When Ba3FeN3 [P63/m] is calculated with r2SCAN meta-GGA, the calculated Eg is 0.27 eV.
When IrThSb [P-62m] is calculated with r2SCAN meta-GGA, the mass per unit volume is 13.01 g/cc, the ΔE vs. competing phases is 165 meV per atom, the cohesive energy (E_coh) is 6.09 eV/atom and the electronic density of states at the Fermi level N(EF) is 0.50 per eV per atom.